Simulation summary

With HSE06 hybrid DFT, we obtain for near-interface Ge_Zn plus H in an a-HfO2/a-InGaZn4O7 stack (depth in a-InGaZn4O7 = 1.7 Å, relative to interface 1) (remark: one site in one model; binding against interstitial H probably comes from the glass's unlike sites, not an attraction; not checked against measurements) a binding energy (positive if bound) relative to interstitial H 5.8 Å into the amorphous InGaZn4O7 (Fermi level at mid-gap of amorphous InGaZn4O7) of 0.51 eV.